Relaxed structures from a DFT study of a regular Si-O bond near the interface of HfO2/SiO2 on Si(110)

They can include metastable forms and reference structures, such as a clean host or a free molecule. Learned potentials proposed many of the starting structures, and made any amorphous part.

A reaction's end (H6Hf34O130Si122), relaxed in r2SCAN:
292
Lattice="10.8885 0 0 0 11.549 0 -0.6497 0.8591 35.8661" pbc="T T T"
Si 2.408 5.851 0.153
Si 6.717 7.967 0.239
Si 2.548 9.861 0.237
Si 6.762 3.954 0.324
Si 8.025 5.99 0.255
Si 1.185 7.906 0.308
Si 7.912 10.028 0.32
Si 1.233 0.223 0.543
Si 6.503 0.367 0.503
Si 8.105 2.043 0.497
Si 2.589 2.13 0.45
Si 1.113 3.938 0.514
Si 3.933 5.959 2.063
Si 5.313 7.903 2.163
Si 3.894 9.796 2.205
Si 5.361 4.064 2.253
Si 9.343 5.972 2.252
Si 10.732 7.908 2.273
Si 9.337 9.845 2.252
Si 5.188 0.201 2.381
Si 10.771 0.165 2.436
Si 9.443 2.094 2.397
Si 3.939 2.175 2.355
Si 10.703 4.05 2.424
Si 2.603 5.982 4.099
Si 6.627 7.887 4.142
Si 6.651 0.181 4.22
Si 7.995 2.116 4.24
Si 6.669 4.067 4.208
Si 8.018 5.99 4.19
Si 1.199 7.886 4.199
Si 2.577 9.789 4.178
Si 8.003 9.802 4.194
Si 1.256 0.181 4.29
Si 2.554 2.153 4.25
Si 1.218 4.084 4.286
Si 5.294 0.195 6.128
Si 10.731 0.19 6.148
Si 3.947 2.132 6.141
Si 5.301 4.059 6.121
Si 3.928 5.975 6.08
Si 9.371 5.983 6.12
Si 5.295 7.887 6.08
Si 10.752 7.89 6.144
Si 3.948 9.809 6.101
Si 9.37 9.806 6.13
Si 9.38 2.128 6.16
Si 10.737 4.065 6.201
Si 6.654 0.204 8.043
Si 8.01 5.981 8.03
Si 6.629 7.884 8.013
Si 2.595 9.82 8.034
Si 1.235 11.738 8.02
Si 2.583 2.126 8.058
Si 8.023 2.129 8.094
Si 1.224 4.049 8.124
Si 6.654 4.049 8.052
Si 2.591 5.964 8.053
Si 1.24 7.901 8.061
Si 7.994 9.805 8.056
Si 9.438 5.998 9.896
Si 5.261 7.883 9.931
Si -0.164 11.721 9.878
Si 5.287 11.757 9.949
Si 3.898 2.132 10.01
Si 9.433 2.122 10.006
Si 5.308 4.024 9.988
Si 3.923 5.933 10.022
Si -0.109 7.919 9.988
Si 3.936 9.829 9.981
Si 9.371 9.811 9.974
Si -0.139 4.073 10.061
Si 2.378 2.162 11.85
Si 6.849 4.014 11.787
Si 8.083 5.983 11.766
Si 6.71 7.873 11.763
Si 1.153 11.71 11.769
Si 6.701 11.778 11.813
Si 1.269 7.88 11.916
Si 2.609 9.845 11.942
Si 8.043 9.818 11.934
Si 8.127 2.068 11.966
Si 2.555 5.94 11.985
Si 1.04 4.066 12.129
Si 5.385 4.11 13.53
Si 5.223 0.492 13.58
Si 3.844 2.355 13.593
Si 5.417 7.996 13.681
Si 4.221 9.968 13.733
Si -0.151 11.715 13.699
Si 4.079 6.012 13.798
Si 9.246 5.959 13.779
Si -0.121 7.737 13.809
Si 9.487 9.677 13.847
Si 9.214 1.899 14.116
Si 10.449 3.984 14.157
H 1.916 9.172 14.429
H 1.675 9.867 14.356
O 1.171 11.887 14.725
H 5.978 0.791 14.799
H 8.254 6.177 14.87
O 6.407 8.283 14.96
O 3.295 2.782 15.126
O 5.64 3.958 15.203
O 3.51 5.479 15.289
O 0.641 7.651 15.3
O 8.763 9.34 15.3
O 8.264 1.474 15.424
O 4.067 9.827 15.388
O 0.251 4.239 15.666
Si 4.111 4.035 15.844
Si 7.277 9.225 15.939
O 6.841 10.788 16.093
Si 1.19 11.507 16.287
O 0.38 10.111 16.427
Si 7.611 0.573 16.635
Si 0.9 8.581 16.595
Si 3.473 9.924 16.862
O 2.655 11.324 16.924
O 2.461 8.655 17.026
O 0.446 1.109 17.074
Si -0.14 4.515 17.203
O 4.044 3.927 17.434
O 9.4 5.413 17.353
O 7.179 8.509 17.369
O 6.526 1.408 17.532
O 8.767 11.624 17.663
O 0.054 8.011 17.813
O 10.392 3.177 18.034
O 1.043 5.252 18.035
O 4.504 9.93 18.112
Si 0.444 1.941 18.431
O 7.048 5.898 18.645
Si 8.64 5.777 18.712
O 1.916 2.32 19.012
Si 6.507 1.803 19.115
O 8.977 7.35 19.177
Hf 6.837 7.946 19.196
O 7.302 3.169 19.345
Hf 3.646 3.719 19.35
Si 10.486 7.99 19.332
Hf 9.11 11.135 19.526
Si 1.228 5.513 19.648
O -0.144 1.045 19.686
O 4.755 7.91 19.669
Si 4.204 9.487 19.662
O 4.996 2.061 19.752
O 2.815 5.571 19.868
O 7.704 9.625 19.91
O 7.249 0.616 19.987
O 10.374 9.442 20.04
O 8.996 4.999 20.09
O 0.543 6.928 20.099
O 2.704 9.798 20.127
O 0.567 4.309 20.502
O 5.016 4.793 20.489
Hf 6.99 4.561 20.724
O 5.207 10.127 20.757
O 6.691 6.731 21.02
Hf 1.592 1.496 21.088
O 2.991 2.972 21.144
Hf 4.472 6.645 21.422
Hf 6.893 10.765 21.625
O 9.013 11.299 21.563
O 3.158 12.044 21.787
Hf 10.083 4.665 21.935
Hf 4.578 2.113 21.987
O 3.071 7.973 22.021
O 0.708 11.223 22.013
O 6.375 3.072 22.06
O 9.527 7.459 22.113
Hf 2.469 10.012 22.142
Hf 9.974 9.446 22.269
O 8.059 5.033 22.532
O 7.778 9.221 22.633
O 5.641 12.016 22.635
O 9.429 2.886 22.697
O 1.002 2.189 22.844
O 3.39 5.579 22.801
Hf 7.716 7.129 22.827
O 0.51 5.553 22.999
O 0.934 8.795 22.962
O 5.587 7.412 23.108
Hf 10.124 0.897 23.245
Hf 1.769 6.989 23.457
O 3.746 2.897 23.732
Hf 7.561 2.924 23.755
O 3.767 10.032 23.758
O 8.214 0.99 23.9
O 9.789 10.517 23.924
O 5.97 4.693 24.45
Hf 4.003 4.841 24.539
Hf 4.859 8.505 24.625
O 6.265 10.139 24.638
Hf 4.949 11.691 24.585
O 6.032 1.888 24.802
Hf 1.894 2.31 24.753
O 8.325 6.721 24.76
O 3.317 7.13 24.838
O 0.17 1.173 25.024
O 3.11 0.778 25.265
O 2.068 4.29 25.275
O 0.673 6.82 25.364
Hf 8.255 10.554 25.415
O 7.946 3.528 25.654
Hf 7.137 5.454 26.024
O 5.854 7.096 26.002
O 9.676 9.213 26.003
Hf 9.783 7.339 26.127
O 8.857 12.045 26.494
O 4.493 9.247 26.606
O 5.249 11.818 26.644
Hf 6.437 2.348 26.747
O 3.883 5.424 26.652
Hf 1.736 5.689 26.808
O 1.587 2.063 26.895
O 7.355 9.852 27.085
Hf -0.122 12.084 27.056
O 4.389 2.577 27.183
O 8.562 6.149 27.343
Hf 3.24 0.808 27.419
O 6.223 4.28 27.414
O 1.727 10.85 27.38
Hf 4.45 7.347 27.465
O 0.128 4.677 27.568
O 2.437 7.557 27.608
Hf 5.709 10.216 27.929
O -0.133 7.421 27.99
Hf 1.111 9.051 28.263
Hf 4.383 4.188 28.42
O 6.797 1.644 28.528
O -0.443 1.766 28.497
O 2.445 4.572 28.481
O 10.369 10.458 28.46
Hf 1.027 3.055 28.708
O 5.345 8.509 28.945
Hf 9.762 5.682 28.984
O 4.893 6.065 29.032
O 4.283 11.449 29.025
O 2.627 1.851 29.27
O 8.244 4.634 29.738
O 8.025 11.299 29.663
Si 9.49 10.637 29.82
Si 7.299 1.165 29.975
O 0.183 4.351 30.135
O 1.73 8.983 30.073
O 4.689 3.303 30.305
O 9.187 9.162 30.304
Hf 4.099 1.153 30.599
O 8.335 2.2 30.63
Hf 5.35 7.22 30.64
O 9.744 6.743 30.658
O 6.024 0.919 30.93
O -0.478 11.465 30.856
O 7.218 7.529 31.049
Si 8.166 3.748 31.08
Si 8.778 7.902 31.203
O 3.987 8.408 31.375
Si 2.391 8.486 31.484
O 0.423 2.306 31.614
Si 0.049 3.892 31.702
Si 5.187 4.048 31.71
O 4.816 5.594 31.715
O 6.784 3.905 31.894
O 1.802 7.026 31.872
Si -0.227 0.888 32.106
O 9.389 4.079 32.119
O 3.281 11.761 32.111
O 1.108 4.648 32.658
O 8.999 8.358 32.741
O 1.977 9.493 32.669
O 4.414 3.084 32.792
O 9.277 1.108 32.908
Si 2.269 11.014 33.127
O 0.849 11.776 33.098
Si 1.296 6.193 33.152
O -0.17 6.635 33.638
Si 9.588 7.688 34.066
Si 4.353 3.044 34.424
O 2.284 6.411 34.442
Si 8.965 1.152 34.484
O 2.752 10.941 34.686
O 8.139 2.49 34.895
O 2.81 3.054 34.904
O 5.115 4.397 34.923
O 8.431 6.881 34.857
H 5.161 8.8 34.917
O 8.192 11.325 34.883
O 5.039 1.677 34.979
O -0.629 8.837 34.991
O -0.505 1.27 35.212
H -0.486 4.622 35.243

A reaction's end (H6Hf34O130Si122), relaxed in r2SCAN:
292
Lattice="10.8885 0 0 0 11.549 0 -0.6497 0.8591 35.8661" pbc="T T T"
Si 2.402 5.856 0.156
Si 6.711 7.977 0.246
Si 2.544 9.869 0.241
Si 6.759 3.963 0.328
Si 8.02 6.001 0.257
Si 1.182 7.913 0.308
Si 7.906 10.037 0.328
Si 1.229 0.231 0.548
Si 6.499 0.377 0.511
Si 2.585 2.138 0.457
Si 8.101 2.051 0.502
Si 1.107 3.945 0.52
Si 3.927 5.968 2.068
Si 5.306 7.913 2.171
Si 3.887 9.806 2.214
Si 5.356 4.073 2.258
Si 9.337 5.982 2.255
Si 10.727 7.918 2.273
Si 9.332 9.855 2.258
Si 5.182 0.211 2.388
Si 10.766 0.174 2.442
Si 9.437 2.103 2.403
Si 3.933 2.185 2.365
Si 10.697 4.059 2.429
Si 2.595 5.992 4.104
Si 6.62 7.898 4.149
Si 6.643 0.191 4.228
Si 7.989 2.125 4.245
Si 6.663 4.077 4.213
Si 8.011 6.001 4.195
Si 1.192 7.897 4.201
Si 2.57 9.8 4.191
Si 7.998 9.813 4.2
Si 1.249 0.192 4.298
Si 2.547 2.164 4.261
Si 1.209 4.095 4.291
Si 5.286 0.207 6.136
Si 5.293 4.07 6.125
Si 3.921 5.987 6.085
Si 9.362 5.996 6.128
Si 5.288 7.9 6.089
Si 10.745 7.901 6.145
Si 3.941 9.821 6.119
Si 9.363 9.819 6.136
Si 10.726 0.202 6.159
Si 3.939 2.144 6.154
Si 9.37 2.137 6.168
Si 10.725 4.075 6.205
Si 1.232 0.203 8.032
Si 7.996 5.996 8.037
Si 6.616 7.901 8.025
Si 6.636 0.215 8.056
Si 2.579 2.142 8.077
Si 8.007 2.14 8.1
Si 1.214 4.059 8.125
Si 6.643 4.062 8.055
Si 2.586 5.97 8.058
Si 1.24 7.912 8.056
Si 2.591 9.834 8.059
Si 7.986 9.822 8.062
Si 9.431 6.015 9.896
Si 5.238 7.893 9.939
Si -0.167 11.749 9.888
Si 9.418 2.135 10.008
Si 3.891 2.151 10.037
Si 5.317 4.036 10.003
Si 3.915 5.938 10.03
Si -0.118 7.932 9.969
Si 3.909 9.839 10.03
Si 9.372 9.829 9.972
Si 5.267 11.766 9.967
Si -0.149 4.086 10.059
Si 6.895 4.029 11.781
Si 8.101 6.018 11.782
Si 6.684 7.875 11.765
Si 1.138 11.767 11.789
Si 6.688 11.774 11.823
Si 2.401 2.208 11.909
Si 1.247 7.89 11.894
Si 8.013 9.812 11.906
Si 8.137 2.052 11.984
Si 2.546 5.957 11.994
Si 2.525 9.867 11.977
Si 1.02 4.096 12.126
Si 5.452 4.154 13.526
Si 5.199 0.427 13.586
Si 3.949 2.369 13.616
Si 5.378 8.017 13.677
Si 4.102 9.939 13.75
Si -0.151 11.632 13.722
Si 4.084 6.013 13.799
Si 9.256 6.021 13.808
Si -0.091 7.799 13.794
Si 9.429 9.662 13.811
Si 9.243 1.882 14.132
Si 10.414 4.022 14.154
H 1.083 2.264 14.418
O 1.19 11.521 14.726
H 5.937 0.676 14.825
H 1.55 2.556 14.915
H 8.252 6.256 14.885
O 6.344 8.334 14.968
O 3.511 2.763 15.198
O 5.769 4.059 15.192
O 0.794 7.878 15.209
O 3.564 5.469 15.304
O 8.736 9.334 15.281
O 8.241 1.469 15.405
O 3.883 9.751 15.383
O 0.213 4.332 15.656
Si 4.26 4.074 15.874
Si 7.261 9.225 15.948
O 6.837 10.784 16.144
Si 1.193 11.438 16.329
Si 7.613 0.585 16.638
Si 0.904 8.587 16.649
O 0.337 10.11 16.679
Si 3.449 9.89 16.909
O 0.518 1.18 16.955
O 2.655 11.302 16.994
Si -0.16 4.519 17.205
O 2.438 8.637 17.17
O 9.37 5.39 17.371
O 7.189 8.473 17.36
O 6.534 1.429 17.53
O 4.189 3.98 17.464
O 8.794 11.66 17.645
O 0.01 7.863 17.751
O 10.395 3.156 18.006
O 1.04 5.227 18.035
O 4.54 9.899 18.106
Si 0.485 1.936 18.367
Si 8.619 5.756 18.729
O 7.029 5.884 18.666
O 1.944 2.341 18.969
Si 6.523 1.807 19.116
O 8.964 7.329 19.191
Hf 6.843 7.942 19.197
Hf 3.667 3.722 19.344
Si 10.484 7.949 19.292
O 7.312 3.174 19.356
Hf 9.144 11.116 19.489
O -0.079 1.002 19.605
Si 1.23 5.489 19.645
O 4.761 7.891 19.676
Si 4.227 9.472 19.662
O 5.012 2.055 19.758
O 2.817 5.553 19.86
O 7.729 9.625 19.881
O 7.274 0.614 19.97
O 10.399 9.414 19.977
O 8.995 4.987 20.106
O 0.544 6.908 20.085
O 2.732 9.796 20.126
O 0.568 4.288 20.503
O 5.017 4.783 20.523
Hf 6.992 4.554 20.745
O 5.244 10.112 20.741
O 6.701 6.727 21.029
Hf 1.605 1.489 21.058
O 2.998 2.96 21.131
Hf 4.488 6.643 21.435
O 9.049 11.294 21.525
Hf 6.92 10.776 21.603
O 3.167 12.037 21.77
Hf 10.09 4.657 21.94
Hf 4.586 2.104 21.98
O 3.084 7.969 22.024
O 0.719 11.209 21.988
O 6.389 3.056 22.067
O 9.542 7.451 22.111
Hf 2.481 10.008 22.136
Hf 9.993 9.436 22.239
O 8.069 5.027 22.547
O 7.791 9.222 22.603
O 5.649 12.004 22.624
O 9.444 2.876 22.699
O 1.015 2.165 22.825
O 3.392 5.577 22.806
Hf 7.73 7.133 22.825
O 0.944 8.79 22.95
O 0.522 5.546 22.997
O 5.598 7.405 23.115
Hf 10.14 0.88 23.228
Hf 1.776 6.985 23.457
O 3.752 2.889 23.725
Hf 7.576 2.91 23.755
O 3.776 10.028 23.755
O 8.223 0.968 23.875
O 9.794 10.496 23.898
O 5.973 4.684 24.452
Hf 4.007 4.83 24.539
Hf 4.865 8.5 24.627
O 6.277 10.128 24.633
Hf 4.964 11.681 24.578
Hf 1.901 2.297 24.741
O 6.048 1.876 24.796
O 8.328 6.735 24.763
O 3.319 7.13 24.842
O 0.18 1.153 25.01
O 3.122 0.77 25.257
O 2.071 4.278 25.273
O 0.674 6.814 25.363
Hf 8.269 10.547 25.402
O 7.954 3.522 25.653
Hf 7.143 5.451 26.019
O 5.857 7.089 26.003
O 9.706 9.225 26.004
Hf 9.789 7.346 26.128
O 8.863 12.04 26.48
O 3.884 5.418 26.65
O 4.501 9.243 26.605
O 5.26 11.812 26.64
Hf 6.441 2.346 26.742
Hf 1.74 5.681 26.803
O 1.589 2.051 26.885
Hf -0.116 12.073 27.048
O 7.365 9.838 27.07
O 4.392 2.572 27.175
O 8.569 6.146 27.339
Hf 3.247 0.799 27.411
O 6.225 4.279 27.408
O 1.732 10.843 27.375
Hf 4.453 7.342 27.464
O 0.132 4.671 27.564
O 2.439 7.551 27.609
Hf 5.725 10.209 27.925
O -0.131 7.419 27.991
Hf 1.114 9.046 28.263
Hf 4.386 4.181 28.417
O 6.796 1.652 28.527
O -0.44 1.757 28.488
O 2.448 4.563 28.476
O -0.515 10.455 28.462
Hf 1.029 3.047 28.699
O 5.356 8.502 28.942
Hf 9.765 5.676 28.98
O 4.892 6.059 29.031
O 4.289 11.441 29.018
O 2.629 1.841 29.261
O 8.018 11.296 29.646
O 8.246 4.628 29.733
Si 9.483 10.632 29.815
Si 7.297 1.163 29.97
O 0.186 4.341 30.13
O 1.728 8.981 30.075
O 4.684 3.296 30.305
O 9.169 9.157 30.292
Hf 4.098 1.145 30.592
O 8.336 2.193 30.628
Hf 5.35 7.214 30.638
O 9.746 6.741 30.653
O 6.023 0.914 30.926
O -0.496 11.46 30.86
Si 8.166 3.743 31.075
O 7.218 7.515 31.056
Si 8.777 7.897 31.199
O 3.986 8.402 31.37
Si 2.39 8.483 31.485
O 0.419 2.299 31.616
Si 0.048 3.887 31.699
Si 5.184 4.043 31.709
O 4.814 5.589 31.712
O 6.782 3.899 31.886
O 1.798 7.025 31.876
Si -0.236 0.883 32.108
O 9.387 4.076 32.114
O 3.275 11.762 32.108
O 1.103 4.646 32.657
O 9.006 8.36 32.734
O 1.984 9.49 32.673
O 4.413 3.087 32.798
O 9.272 1.111 32.913
Si 2.266 11.014 33.128
O 0.841 11.767 33.095
Si 1.29 6.191 33.154
O -0.177 6.632 33.641
Si 9.587 7.692 34.064
Si 4.35 3.051 34.429
O 2.277 6.411 34.446
Si 8.963 1.158 34.49
O 2.746 10.948 34.688
O 8.136 2.497 34.902
O 2.807 3.064 34.911
O 5.113 4.404 34.926
O 8.423 6.895 34.857
H 5.154 8.812 34.924
O 8.189 11.333 34.892
O 5.034 1.685 34.986
O -0.628 8.842 34.986
O -0.506 1.277 35.215
H -0.491 4.627 35.249

A reaction's end (H6Hf34O130Si122), relaxed in r2SCAN:
292
Lattice="10.8885 0 0 0 11.549 0 -0.6497 0.8591 35.8661" pbc="T T T"
Si 2.395 5.857 0.155
Si 6.702 7.975 0.241
Si 2.538 9.868 0.238
Si 6.75 3.962 0.322
Si 8.012 6 0.253
Si 1.174 7.914 0.306
Si 7.896 10.036 0.32
Si 2.576 2.139 0.447
Si 1.222 0.231 0.541
Si 6.489 0.376 0.505
Si 8.093 2.05 0.493
Si 1.097 3.946 0.515
Si 3.918 5.968 2.064
Si 5.297 7.913 2.167
Si 3.879 9.807 2.212
Si 5.348 4.074 2.252
Si 9.325 5.983 2.253
Si 10.715 7.919 2.268
Si 9.32 9.856 2.251
Si 5.173 0.212 2.383
Si 10.755 0.175 2.433
Si 9.426 2.103 2.396
Si 3.923 2.187 2.353
Si 10.685 4.06 2.424
Si 2.583 5.994 4.097
Si 6.608 7.9 4.147
Si 6.631 0.194 4.225
Si 7.977 2.127 4.241
Si 2.534 2.166 4.247
Si 6.651 4.079 4.209
Si 7.999 6.003 4.192
Si 1.18 7.898 4.194
Si 2.558 9.802 4.186
Si 7.985 9.815 4.194
Si 1.237 0.194 4.288
Si 1.197 4.097 4.286
Si 5.27 0.21 6.131
Si 10.714 0.204 6.147
Si 3.924 2.148 6.138
Si 5.278 4.074 6.121
Si 3.905 5.99 6.079
Si 9.35 5.999 6.125
Si 5.271 7.902 6.085
Si 10.733 7.904 6.137
Si 3.925 9.824 6.116
Si 9.351 9.821 6.128
Si 9.359 2.141 6.163
Si 10.714 4.079 6.203
Si 1.215 0.207 8.021
Si 6.624 0.218 8.049
Si 7.982 5.998 8.033
Si 6.602 7.903 8.02
Si 7.967 9.823 8.05
Si 2.563 2.146 8.057
Si 7.993 2.144 8.094
Si 1.199 4.066 8.127
Si 6.629 4.066 8.051
Si 2.571 5.978 8.053
Si 1.218 7.917 8.052
Si 2.575 9.836 8.057
Si 9.402 6.017 9.904
Si 5.241 7.901 9.947
Si 10.688 11.747 9.864
Si 9.394 2.142 10.008
Si 3.885 2.151 10.004
Si 5.303 4.04 10
Si 3.91 5.947 10.019
Si -0.149 7.939 9.961
Si 3.905 9.841 10.023
Si 9.338 9.836 9.965
Si 5.262 11.769 9.963
Si -0.172 4.092 10.063
Si 1.121 11.746 11.745
Si 2.361 2.186 11.831
Si 6.844 4.034 11.81
Si 8.07 6.012 11.796
Si 6.687 7.901 11.786
Si 6.653 11.796 11.845
Si 1.231 7.892 11.87
Si 8.018 9.844 11.93
Si 8.11 2.071 11.986
Si 2.533 5.965 11.968
Si 2.522 9.866 11.966
Si 1.024 4.088 12.119
Si 5.35 4.144 13.527
Si 5.151 0.492 13.611
Si 3.808 2.395 13.588
Si 5.36 8.055 13.683
Si -0.116 11.69 13.702
Si 9.264 5.989 13.799
Si 4.05 6.062 13.782
Si -0.098 7.774 13.773
Si 9.471 9.686 13.831
Si 4.087 9.982 13.756
Si 9.257 1.89 14.109
Si 10.451 3.997 14.155
O 1.233 11.774 14.706
H 5.945 0.739 14.814
H 8.277 6.215 14.895
O 6.308 8.353 14.993
O 3.197 2.893 15.074
O 5.579 3.992 15.203
O 0.805 7.753 15.18
O 3.476 5.562 15.279
O 8.719 9.34 15.266
O 8.304 1.451 15.41
O 3.82 9.805 15.383
O 0.256 4.24 15.663
Si 4.045 4.106 15.826
Si 7.253 9.243 15.948
O 6.838 10.809 16.137
Si 1.167 11.46 16.281
O 0.35 10.071 16.406
Si 7.68 0.566 16.639
Si 0.903 8.554 16.571
H 4.001 1.303 16.759
H 4.735 1.34 16.819
Si 3.403 9.877 16.919
O 0.442 1.123 17.001
O 2.417 8.601 17.149
O 2.556 11.251 17.063
Si -0.127 4.495 17.204
O 3.99 3.996 17.417
O 9.405 5.378 17.364
O 7.194 8.499 17.367
O 6.673 1.462 17.554
O 8.835 11.571 17.641
O -0.027 7.939 17.711
O 10.416 3.156 18.037
O 1.064 5.236 18.018
O 4.516 9.893 18.095
Si 0.476 1.912 18.391
Si 8.65 5.75 18.722
O 7.059 5.875 18.657
O 1.946 2.294 18.98
Si 6.58 1.813 19.139
O 8.985 7.327 19.179
Hf 6.864 7.931 19.195
Hf 3.676 3.713 19.335
Si 10.497 7.969 19.264
O 7.378 3.168 19.397
Hf 9.153 11.102 19.511
O -0.098 1.002 19.644
Si 1.256 5.509 19.627
O 5.051 2.069 19.733
O 4.783 7.894 19.674
Si 4.237 9.471 19.659
O 2.842 5.558 19.861
O 7.738 9.605 19.911
O 7.295 0.601 19.988
O 0.582 6.94 20.037
O 10.411 9.42 19.979
O 9.02 5 20.111
O 2.741 9.785 20.129
O 0.592 4.316 20.492
O 5.04 4.778 20.496
O 5.25 10.122 20.736
Hf 7.015 4.559 20.754
O 6.716 6.722 21.029
Hf 1.62 1.468 21.06
O 3.012 2.949 21.117
Hf 4.497 6.631 21.423
O 9.057 11.277 21.548
Hf 6.929 10.759 21.62
O 3.186 12.028 21.774
Hf 10.111 4.644 21.934
Hf 4.599 2.103 21.977
O 3.097 7.958 22.022
O 0.736 11.197 21.992
O 6.394 3.062 22.075
O 9.556 7.446 22.108
Hf 2.496 9.996 22.137
Hf 10.009 9.427 22.251
O 8.09 5.021 22.55
O 7.808 9.213 22.632
O 5.663 12.005 22.625
O 9.452 2.864 22.695
O 1.026 2.163 22.818
O 3.41 5.566 22.8
Hf 7.746 7.125 22.828
O 0.534 5.539 22.997
O 0.961 8.779 22.955
O 5.612 7.396 23.111
Hf 10.15 0.874 23.227
Hf 1.792 6.975 23.456
O 3.766 2.881 23.718
Hf 7.588 2.901 23.757
O 3.789 10.019 23.754
O 8.234 0.958 23.879
O 9.82 10.491 23.91
O 5.987 4.676 24.454
Hf 4.022 4.825 24.537
Hf 4.881 8.492 24.623
O 6.284 10.127 24.629
Hf 4.969 11.678 24.575
Hf 1.91 2.293 24.737
O 6.059 1.868 24.8
O 8.342 6.718 24.764
O 3.336 7.118 24.839
O 0.189 1.157 25.008
O 3.126 0.766 25.253
O 2.086 4.274 25.268
O 0.689 6.808 25.363
Hf 8.278 10.54 25.398
O 7.966 3.512 25.655
Hf 7.154 5.442 26.022
O 5.872 7.083 26.002
O 9.702 9.207 26.003
Hf 9.801 7.331 26.129
O 8.875 12.032 26.477
O 3.898 5.411 26.648
O 4.51 9.236 26.6
O 5.258 11.805 26.636
Hf 6.451 2.337 26.744
Hf 1.753 5.675 26.801
O 1.599 2.05 26.883
Hf -0.107 12.072 27.045
O 7.37 9.843 27.07
O 4.403 2.566 27.177
O 8.578 6.138 27.342
Hf 3.253 0.795 27.409
O 6.239 4.267 27.413
O 1.74 10.838 27.371
Hf 4.463 7.338 27.46
O 0.143 4.669 27.563
O 2.449 7.545 27.605
Hf 5.728 10.208 27.922
O -0.123 7.414 27.993
Hf 1.122 9.042 28.261
Hf 4.397 4.177 28.416
O 6.805 1.621 28.522
O -0.433 1.756 28.484
O 2.458 4.559 28.475
O -0.505 10.454 28.458
Hf 1.038 3.044 28.697
O 5.357 8.501 28.939
Hf 9.774 5.67 28.983
O 4.904 6.056 29.027
O 4.292 11.437 29.018
O 2.635 1.837 29.261
O 8.253 4.622 29.732
O 8.03 11.281 29.661
Si 9.501 10.627 29.816
Si 7.304 1.149 29.972
O 0.193 4.334 30.13
O 1.739 8.978 30.071
O 4.694 3.29 30.302
O 9.207 9.148 30.295
Hf 4.103 1.14 30.592
O 8.34 2.187 30.622
Hf 5.358 7.212 30.634
O 9.752 6.729 30.659
O 6.028 0.906 30.926
O -0.478 11.462 30.855
O 7.227 7.523 31.036
Si 8.171 3.736 31.073
Si 8.787 7.893 31.195
O 3.993 8.397 31.371
Si 2.397 8.48 31.483
O 0.428 2.297 31.624
Si 0.053 3.882 31.7
Si 5.192 4.038 31.705
O 4.826 5.586 31.707
O 6.788 3.89 31.886
O 1.801 7.024 31.874
Si -0.23 0.88 32.109
O 9.392 4.068 32.112
O 3.277 11.761 32.109
O 1.105 4.647 32.658
O 8.998 8.355 32.734
O 1.989 9.488 32.67
O 4.412 3.085 32.791
O 9.272 1.103 32.906
Si 2.269 11.011 33.129
O 0.843 11.762 33.101
Si 1.289 6.192 33.153
O -0.178 6.633 33.638
Si 9.583 7.69 34.063
Si 4.341 3.051 34.422
O 2.274 6.414 34.445
Si 8.955 1.154 34.482
O 2.748 10.943 34.689
O 8.128 2.494 34.892
O 2.797 3.064 34.9
O 5.103 4.404 34.922
O 8.421 6.892 34.858
H 5.143 8.809 34.92
O 8.179 11.33 34.884
O 5.024 1.685 34.981
O -0.634 8.843 34.981
O -0.515 1.274 35.209
H -0.501 4.63 35.245
